{"formula": "Cd5SSe3Te", "sg": "R3m", "xc": "Stillinger-Weber (force field)", "remark": "without LO-TO splitting", "maximum zone-center phonon frequency (no LO-TO splitting) [cm^-1]": 352}
{"formula": "CrFe5Ni6", "sg": "C2/m, #12", "xc": "MEAM (force field)", "remark": "without LO-TO splitting", "maximum zone-center phonon frequency (no LO-TO splitting) [cm^-1]": 285}
{"formula": "Hf2Ti3Ge4", "sg": "P21/c", "xc": "GGA-PBEsol", "remark": "without LO-TO splitting", "maximum zone-center phonon frequency (no LO-TO splitting) [cm^-1]": 328}
{"formula": "Hf4ZrC2N3", "sg": "I4mm, #107", "xc": "GGA-PBEsol", "remark": "without LO-TO splitting", "maximum zone-center phonon frequency (no LO-TO splitting) [cm^-1]": 597}
{"formula": "CdHgSSe", "sg": "P3m1, #156", "xc": "DFT-LDA", "remark": "without LO-TO splitting", "maximum zone-center phonon frequency (no LO-TO splitting) [cm^-1]": 273}
{"formula": "La2NiS", "sg": "Cmcm, #63", "xc": "GGA-PBEsol", "remark": "without LO-TO splitting", "maximum zone-center phonon frequency (no LO-TO splitting) [cm^-1]": 283}
{"formula": "Ru2IrCuAl2", "sg": "P4/mmm", "xc": "GGA-PBEsol", "remark": "without LO-TO splitting", "maximum zone-center phonon frequency (no LO-TO splitting) [cm^-1]": 387}
{"formula": "MgInVCl6", "sg": "P312, #149", "xc": "GGA-PBEsol", "remark": "without LO-TO splitting", "maximum zone-center phonon frequency (no LO-TO splitting) [cm^-1]": 329}
{"formula": "In2Al3P3Sb2", "sg": "R3m, #160", "xc": "GGA-PBEsol", "remark": "without LO-TO splitting", "maximum zone-center phonon frequency (no LO-TO splitting) [cm^-1]": 411}
{"formula": "CoNiAs", "sg": "Pnma", "xc": "GGA-PBEsol", "remark": "without LO-TO splitting", "maximum zone-center phonon frequency (no LO-TO splitting) [cm^-1]": 364}
{"formula": "Zr4N3", "sg": "I4/mmm, #139", "xc": "PET-OMat-S (machine-learned potential)", "remark": "without LO-TO splitting", "maximum zone-center phonon frequency (no LO-TO splitting) [cm^-1]": 561}
{"formula": "LaCu2P2", "sg": "I4/mmm, #139", "xc": "GGA-PBEsol", "remark": "without LO-TO splitting", "maximum zone-center phonon frequency (no LO-TO splitting) [cm^-1]": 287}
{"formula": "ScNi2Ge2", "sg": "I4/mmm", "xc": "SevenNet-l3i5 (machine-learned potential)", "remark": "without LO-TO splitting", "maximum zone-center phonon frequency (no LO-TO splitting) [cm^-1]": 272}
{"formula": "Sr2Zr3O8", "sg": "C2/m, #12", "xc": "GGA-PBEsol", "remark": "without LO-TO splitting", "maximum zone-center phonon frequency (no LO-TO splitting) [cm^-1]": 637}
{"formula": "Ag2CdSiS3Te", "sg": "Cm, #8", "xc": "GGA-PBEsol", "remark": "without LO-TO splitting", "maximum zone-center phonon frequency (no LO-TO splitting) [cm^-1]": 491}
{"formula": "Ir2Co5", "sg": "C2/m", "xc": "MACE-MPA-0 (machine-learned potential)", "remark": "without LO-TO splitting", "maximum zone-center phonon frequency (no LO-TO splitting) [cm^-1]": 207}
{"formula": "BaMgCu", "sg": "P4/nmm, #129", "xc": "GGA-PBEsol", "remark": "without LO-TO splitting", "maximum zone-center phonon frequency (no LO-TO splitting) [cm^-1]": 261}
{"formula": "Ba5SSe4", "sg": "Immm", "xc": "MACE-MPA-0 (machine-learned potential)", "remark": "without LO-TO splitting", "maximum zone-center phonon frequency (no LO-TO splitting) [cm^-1]": 191}
{"formula": "Ti4Co5Cu", "sg": "P4/mmm", "xc": "PET-OMat-S (machine-learned potential)", "remark": "without LO-TO splitting", "maximum zone-center phonon frequency (no LO-TO splitting) [cm^-1]": 315}
{"formula": "Sr4O3F2", "sg": "C2/m", "xc": "SevenNet-l3i5+D3(BJ) (machine-learned potential)", "remark": "without LO-TO splitting", "maximum zone-center phonon frequency (no LO-TO splitting) [cm^-1]": 398}
{"formula": "La3Pd3Ge", "sg": "Imm2", "xc": "GGA-PBEsol", "remark": "without LO-TO splitting", "maximum zone-center phonon frequency (no LO-TO splitting) [cm^-1]": 228}
{"formula": "InGa4Sb5", "sg": "Imm2", "xc": "SevenNet-l3i5 (machine-learned potential)", "remark": "without LO-TO splitting", "maximum zone-center phonon frequency (no LO-TO splitting) [cm^-1]": 184}
{"formula": "BaNiSi", "sg": "P4/nmm, #129", "xc": "GGA-PBEsol", "remark": "without LO-TO splitting", "maximum zone-center phonon frequency (no LO-TO splitting) [cm^-1]": 358}
{"formula": "Sc2PdCu", "sg": "P4/mmm, #123", "xc": "PET-OMAD-S (machine-learned potential)", "remark": "without LO-TO splitting", "maximum zone-center phonon frequency (no LO-TO splitting) [cm^-1]": 259}